Calculated properties

Compound; Space group; Case; Theory; Remark; Result
InGa₂SbAs₄; Pmm2, orthorhombic; in the InGa₂AlAs₄ lattice; HSE06 hybrid DFT; -; calculated band gap 0.00 eV
Sr₄SnTe₅; I4/mmm, tetragonal; -; DFT (PBEsol); without LO-TO splitting; highest zone-center phonon frequency 141 cm-1
Zr2CoNi; P21/m; at 8 GPa; HSE06 hybrid DFT; -; calculated band gap 0.00 eV
ordered InP₀.₂As₀.₈; I-4m2, tetragonal; -; DFT (PBEsol); -; "elastic constant C44 36.37 GPa; Poisson's ratio (Hill average) 0.295; Vickers hardness (empirical estimate) 4.132 GPa; longitudinal speed of sound in a polycrystal 4.160 km/s; transverse speed of sound in a polycrystal 2.243 km/s; elastic Debye temperature 246.6 K"
Hf₂CuAg; Cmm2, orthorhombic; -; r2SCAN+rVV10+SOC; doubtful: it includes the strain energy of another functional's geometry; energy of mixing from HfCu and HfAg in the P4/nmm structure 17.78 meV/atom
Be₂PN₃; Cmc2₁, orthorhombic; [001] axis strained uniaxially by +0.75%; r2SCAN meta-GGA; -; "longest distance from N to its first shell of neighbours 1.839 Å; mean transverse strain -0.083 %"
Nb2V4N3; C2; -; PET-OMat-S (machine-learned potential); -; volume 11.7 Å³/atom
ordered CdS₀.₅Se₀.₅; I-42d, tetragonal; -; B3LYP+SOC; -; volume 28.4 Å³/atom
ScSbTi₄O₁₁; Cm, monoclinic; -; SevenNet-0+D3(BJ) (machine-learned potential); doubtful: the cell and its end members may not have kept one structure; energy of mixing from Sc2Ti4O11 and Sb2Ti4O11 in the C2/m structure 10.03 meV/atom
Ca4AgZn; P4/mmm; -; DFT (PBEsol); -; bulk modulus 28 GPa
Mn₃Co; Pm-3m, cubic; -; LAK; doubtful: a missing or small moment may come from starting with too little spin, or none; density of states within about 0.2 eV of the Fermi level 1.236 states/eV per atom
ZrHfGeS6; P3m1; on the lattice of ZrTiGeS6; GW (G0W0@HSE06); -; calculated smallest direct gap 2.248 eV